{"formula": "NdOSe2Te", "sg": "P4/nmm", "xc": "N12", "net magnetization [μB per atom]": 0.61}
{"formula": "yttrium silver gold telluride Y4AgAu3Te2", "sg": "Imm2", "xc": "HSE06", "ΔH_f [eV/atom]": -0.95}
{"formula": "MgMnCu4Si2S8", "sg": "Pm", "xc": "PET-OMat-S (machine-learned potential)", "aggregate shear-wave velocity V_S [km s⁻¹]": 2.860, "Debye characteristic temperature from elastic data [K]": 359.2}
{"formula": "Hf2ZrS4Se2", "sg": "P3m1", "xc": "vdW-DF-C09", "electron band mass [m_e]": 0.56}